DFT results

Task: estimate the optB88-vdW on rev-vdW-DF2 geometries result for an ordered monolayer of the sulfonic acid C6H6O3S (R-SO3H → RSO3* + ½ H2, R = phenyl) on (0001) face of bare ruthenium (molecular coverage 3.17 nm⁻², 1 per periodic cell) (remark: not checked against measurements; noisy by about 0.05 eV).
Answer: surface work function prior to functionalisation 5.32 eV

Q: What does harmonic transition-state theory on optB88-vdW//rev-vdW-DF2 give for the reaction Ir(cod)(Cp)* → Ir(cyclo[CCHCHCHCH])(cod)* + H* on Ir(211) precovered with 7.7 NH per nm² (1.82 nm² cell, cod: 1,5-cyclooctadiene) (remark: the same calculation in rev-vdW-DF2 missed its lab check on clean surfaces' barriers; any barrier to entering the layer is left out; may be too fast, as any rise to the separated fragments isn't counted)?
A: The decadic logarithm of the reactive sticking coefficient at 300 °C in the absence of blocking by the layer is -3.2.

Q: What does LAK on r²SCAN geometries give for an O atom (neighbours Zn at 1.96 Å (which has 4 O), Zn at 2.09 Å (4 O), Zn at 2.10 Å (4 O), In at 2.21 Å (5 O); 3.03 Å from the defect) at an O vacancy (charge +2; the missing O was bonded to 4 Zn; nearest metals Zn at 2.0 Å, Zn at 2.4 Å, Zn at 2.8 Å, Zn at 2.8 Å and Zn at 3.1 Å) in amorphous In-Zn oxide (In:Zn = 1:2) (remark: such values missed their lab check; a learned potential made the glass; includes a lasting rearrangement of the glass)?
A: The C_Q(¹⁷O) is 2.80 MHz and the asymmetry parameter of the nuclear quadrupole interaction is 0.42.

Task: estimate the r²SCAN+rVV10//rev-vdW-DF2 result for OH adsorbed on Ru/Si-terminated CsCl-type RuSi(110) precovered with 14.4 Si per nm² (0.97 nm² cell) (remark: the same calculation in rev-vdW-DF2 missed its lab check on clean surfaces; the surface itself rearranges; an adsorbed state may be short-lived).
Answer: formation energy with H2O(g) and H2(g) as reference states -1.02 eV and adsorption energy relative to that on the clean surface (positive = destabilized) -0.61 eV

Q: What does r²SCAN with HSE06 band edges give for interstitial Mn in InAl7N8 (space group Cm) (an ordered alloy) (remark: a lower state may be missing; an unsure finite-size correction; such peaks were too low in GaN)?
A: The PL peak position for radiative electron capture by the +3 charge state is 2.95 eV.

Task: estimate the r²SCAN+rVV10 result for the band of the Si-O stretch of OH bonded to Si (mixed with the motion of the slab's own bonds; the lower in wavenumber of 2 such; 4 modes per cell) at the reacting site before the step O-H* + Si(nPr)(OMe)3 → O-Si(OMe)3* + C3H8 on amorphous SiO2 with 4.1 OH per nm² (1.5 nm² cell) (remark: such values missed their lab check in r2SCAN+rVV10; one small patch, and a learned potential made the glass).
Answer: intensity-weighted mean harmonic frequency 964 1/cm and harmonic vibrational frequency upon H-to-D isotopic substitution 918 1/cm

Q: What does r²SCAN-D4/SMD//B3LYP-D4 give for the aqueous oxidation of the Si-Si bond of SiH2-SiH2 in the ring SiH2(SiH2)4 (a cluster model of amorphous silicon) by H2O2 (3 further explicit waters, etchant at 1 mol/L, multistep oxidation) (remark: this method missed its lab check)?
A: The Gibbs free energy of the reactant complex relative to the separated reactants at 25 °C is 29.5 kJ/mol, the free energy of the adduct intermediate relative to the isolated reactants at 25 °C is 83.3 kJ/mol, the Gibbs energy at 25 °C of the second activated complex (formation of Si–O, scission of Si–Si and O–O, transfer of hydrogen) taking the separated reactants as zero is 84.8 kJ/mol and the Gibbs free energy change from the separated reactants to the product complex at 25 °C is -454.4 kJ/mol.

Task: estimate the r2SCAN result for a Ge dangling bond (backed by three Si) with added OH near the interface of SiO2 on relaxed Si0.75Ge0.25(001) (Si0.75Ge0.25 side of interface 2, d = 0.6 Å) (remark: one site in one model; shallow levels aren't counted; a lower structure may be missing).
Answer: stable charge state q for E_F anywhere in the Si0.75Ge0.25 band gap 0.00 e

Task: estimate the PBEsol on HSE06 geometries result for a Si dangling bond (backed by three O) (charge 0; spin moment 1 μB; 3.2 Å into the amorphous SiO2 from the interface; nearest its centre are Si at 0.0 Å, O at 1.6 Å and O at 1.6 Å) in a stack of Si0.5Ge0.5(001)/SiO2 heterostructure with the Si0.5Ge0.5 epitaxially strained to Si (remark: atoms' shifts narrowly missed their lab check; one small model of the interface; the alloy is an ordered stand-in).
Answer: initial-state contribution to the defect-induced Si 2p binding-energy shift of an atom 0.0 Å from the defect's center 0.22 eV, defect-induced O 1s XPS binding energy shift in the initial-state approximation, averaged over 3 atoms located 1.6 Å from the center of the defect 0.11 eV, defect-induced Si 2p XPS binding energy shift in the initial-state approximation, averaged over 3 atoms located 3.1 Å from the center of the defect 0.01 eV, initial-state contribution to the defect-induced O 1s binding-energy shift of an atom 3.2 Å from the defect's center 0.07 eV, initial-state contribution to the defect-induced O 1s binding-energy shift of an atom 3.5 Å from the defect's center 0.01 eV and change in O 1s binding energy on introducing the defect (initial-state model, single atom, lower in value of 2 kinds of site 3.6 Å from the defect centre) -0.01 eV

Q: What does r²SCAN+rVV10 on r²SCAN geometries give for cleavage along the (001) plane of TiGe2 (space group Fddd) (C54 structure, axes b < a < c, cut between atomic planes 2.19 Å apart, with Ti and Ge outermost on both sides, reconstructed in a cell of 5.04 × 8.63 Å) (remark: not checked against measurements; the slab may have begun to change phase, so it may depend on the thickness)?
A: The relaxed work of separation W_sep for the lowest-energy structure found with r2SCAN (both surfaces combined) is 3.60 J/m².

Task: estimate the r2SCAN result for a Zn atom (bonded to 4 O; 3.34 Å from the defect) at an O vacancy (charge 0; the missing O was bonded to 1 Ga and 2 Zn; nearest metals Zn at 1.6 Å, Zn at 1.6 Å, Ga at 1.6 Å, Zn at 3.3 Å and Zn at 3.4 Å) in amorphous gallium-zinc oxide (1:2 Ga:Zn) (remark: such values missed their lab check; a learned potential made the glass).
Answer: ⁶⁷Zn quadrupolar coupling constant C_Q 15.3 MHz and asymmetry parameter of the nuclear quadrupole interaction 0.68

Q: What does DD-r²SCAN give for antisite In on the P sublattice (In_{P}) in InP (spin-polarized, total moment 1 μB at charge state -1 and 0 μB at charge state -2)?
A: The mass-weighted displacement ΔQ between charge states -1 and -2 is 3.09 amu^½ Å and the largest atom displacement on changing charge state, -1/-2 is 0.12 Å.

Task: estimate the harmonic transition-state theory on r²SCAN+rVV10//rev-vdW-DF2 result for the reaction SiH2I2* → SiHI2* + H* on Si-terminated PtSi(011) (axes b < a < c) precovered with 6.3 I per nm² (A = 1.58 nm²) (remark: the same calculation in rev-vdW-DF2 missed its lab check on clean surfaces' barriers; the surface itself rearranges).
Answer: log10 of the forward rate coefficient in s⁻¹ at 200 °C -7.9, log10 of the forward rate coefficient in s⁻¹ at 300 °C -4.3, log10 of the forward rate coefficient in s⁻¹ at 400 °C -1.8 and 300 °C reverse rate constant per site at unit coverages, log10(k/s⁻¹) 2.4

Q: What does r2SCAN give for an O atom (bonded to 2 In and 1 Ga at 1.91 to 2.28 Å) in amorphous In-Ga-Zn oxide (In:Ga:Zn = 3:1:1) (defect-free, quenched sample 7) (remark: such values missed their lab check; a learned potential made the glass)?
A: The C_Q(¹⁷O) is 4.97 MHz and the asymmetry parameter of the nuclear quadrupole interaction is 0.37.

Task: estimate the r²SCAN-D4//ωB97X-D3(BJ) result for the reactant complex of the gas-phase abstraction Ru(CH3)Cp(CO)2 + O → Ru(CH2)Cp(CO)2 + OH (spin multiplicity 3) (remark: not checked against measurements).
Answer: H(298 K) − ΣH(free reactants, 298 K) -51.2 kJ/mol

Q: What does LAK with a full core hole on r²SCAN geometries give for an O atom (neighbours Ga at 1.89 Å (which has 4 O), Zn at 2.02 Å (4 O), Zn at 2.04 Å (4 O), In at 2.13 Å (5 O); 2.64 Å from the defect) at an O vacancy (charge +2; the missing O was bonded to 2 In and 2 Ga; nearest metals Ga at 2.2 Å, In at 2.4 Å, In at 2.5 Å, Ga at 3.0 Å and Ga at 3.3 Å) in amorphous In-Ga-Zn-O (In:Ga:Zn = 2:3:1) (remark: such values missed their lab check; a learned potential made the glass)?
A: The O K-edge onset energy relative to that of the same atom in the defect-free cell is -0.26 eV and the E_centroid(with defect) − E_centroid(without defect) for the same atom's O K-edge absorption is -0.11 eV.

Task: estimate the r2SCAN result for interstitial Al in zinc-blende ZnS (space group F-43m) (in the lowest form on its migration path) (remark: a rival form or path lies close; not checked against measurements).
Answer: lowest principal value of the elastic dipole tensor for q = +1, E_F = E_VBM (positive = expansive) 6.8 eV, intermediate principal value of the force dipole tensor (elastic dipole, positive for dilation of the crystal) in the +1 charge state, E_F at the valence band top 11.6 eV and P_max(q = +1, E_F = E_VBM), largest eigenvalue of the elastic dipole tensor (positive = expansion) 11.6 eV

Task: estimate the r²SCAN with a full core hole result for an O atom (neighbours Ga at 1.84 Å (which has 4 O), Ga at 2.01 Å (4 O), Zn at 2.05 Å (5 O), Ga at 2.23 Å (5 O); 2.58 Å from the defect) at an O vacancy (charge +2; the missing O was bonded to 3 Ga; nearest metals Ga at 2.1 Å, Ga at 2.6 Å, Ga at 2.7 Å, Ga at 2.9 Å and Ga at 3.8 Å) in amorphous Ga-Zn oxide (Ga:Zn = 5:1) (remark: such values missed their lab check; a learned potential made the glass; includes a lasting rearrangement of the glass).
Answer: O K-edge onset energy relative to that of the same atom in the defect-free cell -0.53 eV and E_centroid(with defect) − E_centroid(without defect) for the same atom's O K-edge absorption -0.39 eV

Q: What does PBEsol on HSE06 geometries give for Zr on In's site next to a vacancy of In in bixbyite In2O3 (space group Ia-3) (charge -1, spin 1/2, on the In site with 6 O at a mean 2.18 Å and the In site with 6 O at a mean 2.19 Å, about C1 symmetry, nucleus: In with 6 O at 2.12 to 2.22 Å, 2.16 Å from the atom with the most spin) (remark: this charge is never the stable one)?
A: The quadrupolar coupling constant C_Q of ¹¹⁵In is -97.7 MHz and the atomic spin population (Voronoi partitioning) is -0.005 electrons.

Task: estimate the rev-vdW-DF2//r²SCAN+rVV10 result for the removal of one surface atom as Co(g) on initially bare CoSi2(111), ending in a Si-Co-Si trilayer, after adsorbing 3.6 S per nm² (1.10 nm² cell) (remark: not checked against measurements; a rebuilt layer, which a real surface needn't reach; an upper bound).
Answer: energy required for removal at the least strongly held site found, any ligands being taken from the surface 6.08 eV

Q: What does LAK on r²SCAN geometries give for an H atom (of a hydroxyl; nearest O at 1.025 and 1.49 Å; its O has Ga at 1.99 Å (which has 4 O), In at 2.25 Å (5 O), In at 2.30 Å (6 O)) at interstitial H (charge -1; as a hydroxyl; nearest metals In at 2.6 Å, In at 2.7 Å, Ga at 2.7 Å, In at 2.8 Å and In at 3.0 Å) in amorphous In-Ga-Zn-O (In:Ga:Zn = 2:1:2) (remark: such values missed their lab check, which had only other elements; a learned potential made the glass; it may ionize in a larger cell; metals trap two of the electrons, and in HSE06 such forms are almost never as stable as charge +1; includes a lasting rearrangement of the glass)?
A: The ²H quadrupole coupling constant C_Q is 0.137 MHz and the asymmetry parameter of the nuclear quadrupole interaction is 0.13.

Task: estimate the ωB97M-V//ωB97X-D3(BJ) result for the gas-phase dissociation CoCp(PF3)⁺ → CoCp + PF3⁺ (remark: not checked against measurements; a ground state's spin is unsure).
Answer: dissociation energy (T = 0 K) 5.86 eV

Q: What does r²SCAN+rVV10 give for antipolar orthorhombic (Pbca) HfO2 with Al on 3.12% of the cation sites and P on 3.12% of the cation sites (stress-free, one quasi-random Hf30AlPO64 cell)?
A: The effective coordination number of aluminum is 5.6, the mean interatomic distance from Al to its bonded neighbors is 1.971 Å, the effective coordination number of hafnium is 6.7, the mean interatomic distance from Hf to its bonded neighbors is 2.127 Å, the effective coordination number of phosphorus is 3.9 and the mean interatomic distance from P to its bonded neighbors is 1.560 Å.

Q: What does r²SCAN+rVV10 give for the band of the bend of OH bonded to two Hf (one mode per cell) at the reacting site after the step OH* + MeSO3H → O3SMe* + H2O on hydroxylated m-HfO2(-111) surface (OH coverage: 2.3 nm⁻² terminal, 2.3 nm⁻² bridging) (simulation cell of 1.3 nm²) (remark: the product may have lower forms)?
A: The proportion of the band due to the named motion is 78 %.